{"compound": "amorphous InGaZnO₄ generated with a cooling rate of 3 K/ps", "system": "Zn atom (bonded to 4 O and 1 H; to 4 O without the defect; 1.94 Å from the defect) at interstitial H (charge -1; as H on metal; nearest metals In at 1.8 Å, Zn at 1.9 Å, Zn at 2.1 Å, Zn at 2.3 Å and In at 3.2 Å)", "method": "HSE06 on r²SCAN geometries", "remark": "such values missed their lab check; a learned potential made the glass; usually not the lowest form at this charge; includes a lasting rearrangement of the glass", "⁶⁷Zn NQCC (C_Q) [MHz]": 11.0}